Calculated properties

At the r²SCAN level, Ag3PS4 (110) (Pmn21) (top layer Ag, then AgS2) shows a computed electronic band gap of the surface of 1.52 eV. According to r²SCAN, Y2ZnO4 (311) (C2/m) (top layer 2 Y, then ZnO4) has a γ_surf of 1.0 J/m2. According to r2SCAN with HSE06 band edges, an oxygen vacancy (V(O)) in SrGa12O19 magnetoplumbite (Wyckoff position 6h (0.82, 0.64, 0.25), at the chemical potential limit most favourable to the defect) (remark: further charges may be stable; By its imaginary polar vibration the perfect crystal would distort at 0 K, and these numbers are for the undistorted form) has an energy of formation for net charge +2 with the electron chemical potential at the VBM of -4.23 eV, an energy of formation for net charge +1 with the electron chemical potential at the VBM of -1.86 eV and an energy of formation for net charge 0 with the electron chemical potential at the VBM of 1.09 eV. According to r²SCAN, B2 RuGa (100) (top layer half a plane of Ga, then Ru) has a γ_surf of 2.4 J/m2.